Calculated properties

1. ordered PbS₀.₅Te₀.₅ in No. 166, (11-20)-oriented surface, 6.5 Å thick: PBEsol surface energy per unit area 0.55 J/m²
2. L10 NiPd in P4/mmm, (110) surface, 11.5 Å film: PBE vacuum work function 4.93 eV